{"compound": "rearranged fluorinated (110)-oriented rutile TiO₂ surface with terminal and bridging F species, after adsorption of 1.7 × 10¹⁴ HF molecules/cm²", "system": "1.15 nm² cell", "method": "r²SCAN+rVV10", "remark": "a rebuilt layer, which a real surface needn't reach; from a provisional projection; sensitive to the slab's thickness", "mean ICOHP per H-O bond, added H with 1 O neighbors [eV]": -9.59, "ICOBI-derived mean bond order of H–O bonds formed by added H having 1 O in the first coordination shell": 0.74}
{"compound": "HBr-modified α-Al₂O₃(0001) (5.1 molecules/nm² adsorbed on the bare surface)", "system": "1.37 nm² cell", "method": "r²SCAN+rVV10", "remark": "from a provisional projection", "mean ICOHP per H-O bond, added H with 1 O neighbors [eV]": -9.09, "ICOBI-derived mean bond order of H–O bonds formed by added H having 1 O in the first coordination shell": 0.76}
{"compound": "fluorinated β-Ga₂O₃(010) (rearranged, terminal + bridging F) with 1.5 HF/nm² adsorbed", "system": "1.37 nm² cell", "method": "r²SCAN+rVV10", "remark": "a rebuilt layer, which a real surface needn't reach; from a provisional projection", "mean ICOHP per H-O bond, added H with 1 O neighbors [eV]": -9.24, "ICOBI-derived mean bond order of H–O bonds formed by added H having 1 O in the first coordination shell": 0.72}
{"compound": "originally adsorbate-free amorphous HfO₂ following an uptake of 0.8 HCl per nm²", "system": "1.20 nm² cell", "method": "r²SCAN+rVV10", "remark": "from a provisional projection; one patch of a glass that a learned potential made", "mean ICOHP per H-O bond, added H with 1 O neighbors [eV]": -9.27, "ICOBI-derived mean bond order of H–O bonds formed by added H having 1 O in the first coordination shell": 0.79}
{"compound": "hydroxylated wurtzite ZnO(0001), with 5.6 bridging OH per nm², after adsorbing 7.4 HF per nm²", "system": "1.08 nm² cell", "method": "r²SCAN+rVV10", "remark": "a rebuilt layer, which a real surface needn't reach; from a provisional projection; the polar slab has an unscreened field", "mean ICOHP per H-O bond, added H with 1 O neighbors [eV]": -9.10, "ICOBI-derived mean bond order of H–O bonds formed by added H having 1 O in the first coordination shell": 0.72}
{"compound": "initially clean m-ZrO₂(1̄11) with an adsorbed HCl density of 6.8 × 10¹⁴ cm⁻²", "system": "1.33 nm² cell", "method": "r²SCAN+rVV10", "remark": "a rebuilt layer, which a real surface needn't reach; from a provisional projection", "mean ICOHP per H-O bond, added H with 1 O neighbors [eV]": -8.71, "ICOBI-derived mean bond order of H–O bonds formed by added H having 1 O in the first coordination shell": 0.69}
{"compound": "initially clean bixbyite Y₂O₃(111) after adsorption of 9.3 HF/nm²", "system": "1.94 nm² cell", "method": "r²SCAN+rVV10", "remark": "a rebuilt layer, which a real surface needn't reach; from a provisional projection", "mean ICOHP per H-O bond, added H with 1 O neighbors [eV]": -9.25, "ICOBI-derived mean bond order of H–O bonds formed by added H having 1 O in the first coordination shell": 0.76}
{"compound": "α-cristobalite SiO2(101) with 4.9 F per nm², after adsorbing 1.2 HF per nm²", "system": "1.63 nm² cell", "method": "r²SCAN+rVV10", "remark": "a rebuilt layer, which a real surface needn't reach; from a provisional projection", "mean ICOHP per H-O bond, added H with 1 O neighbors [eV]": -9.33, "ICOBI-derived mean bond order of H–O bonds formed by added H having 1 O in the first coordination shell": 0.80}
{"compound": "fluorinated (111) surface of bixbyite In₂O₃ with 3.4 bridging F atoms per nm², following adsorption of 2.3 HF per nm²", "system": "1.78 nm² cell", "method": "r²SCAN+rVV10", "remark": "a rebuilt layer, which a real surface needn't reach; from a provisional projection", "mean ICOHP per H-O bond, added H with 1 O neighbors [eV]": -9.35, "ICOBI-derived mean bond order of H–O bonds formed by added H having 1 O in the first coordination shell": 0.76}
{"compound": "originally adsorbate-free amorphous InGaZnO₄ following an uptake of 12.0 HCl per nm²", "system": "1.16 nm² cell", "method": "r²SCAN+rVV10", "remark": "a rebuilt layer, which a real surface needn't reach; from a provisional projection; one patch of a glass that a learned potential made", "mean ICOHP per H-O bond, added H with 1 O neighbors [eV]": -9.08, "ICOBI-derived mean bond order of H–O bonds formed by added H having 1 O in the first coordination shell": 0.73}
{"compound": "HF-modified α-MoO₃(010) (10.8 molecules/nm² adsorbed on the bare surface)", "system": "1.29 nm² cell", "method": "r²SCAN+rVV10", "remark": "a rebuilt layer, which a real surface needn't reach; from a provisional projection; the slab may be too thin", "mean ICOHP per H-O bond, added H with 1 O neighbors [eV]": -9.06, "ICOBI-derived mean bond order of H–O bonds formed by added H having 1 O in the first coordination shell": 0.70}
{"compound": "hydroxylated rutile SnO2(110), with 4.7 terminal OH and 4.7 bridging OH per nm², after adsorbing 3.1 HF per nm²", "system": "1.29 nm² cell", "method": "r²SCAN+rVV10", "remark": "from a provisional projection; sensitive to the slab's thickness", "mean ICOHP per H-O bond, added H with 1 O neighbors [eV]": -9.26, "ICOBI-derived mean bond order of H–O bonds formed by added H having 1 O in the first coordination shell": 0.78}